With HSE06, we obtain for a Cd dopant on a Ga site complexed with a Fe dopant on a Ga site in alpha-GaN (charge -1, spin 5/2, about Cs symmetry, nucleus: Fe with 4 N at 1.90 to 1.99 Å, part of the defect and with the most spin) (remark: transition-metal guests' couplings missed their lab check; the orbital term is left out, and may be large) a ⁵⁷Fe hyperfine principal value of smallest magnitude of -15.0 MHz, a principal component of the ⁵⁷Fe hyperfine tensor (second largest in magnitude) of -15.0 MHz, a ⁵⁷Fe HFC tensor eigenvalue of greatest magnitude of -15.6 MHz and a core-polarization contribution to the ⁵⁷Fe isotropic hyperfine coupling constant of -27.2 MHz.